formula, space group, case, theory, result
Al3CuP2Se2, P-4m2, -, r²SCAN, hole mass (harmonic mean over directions) 0.669 m_e
Ag6Mg2B, Fm-3m, fixed Mg2Pt6B cell, rSCAN, calculated band gap 0.00 eV